Simulation summary

According to HSE06, the cadmium zinc sulfide CdZnS2 in No. 156 has a theoretical band gap Eg of 2.59 eV.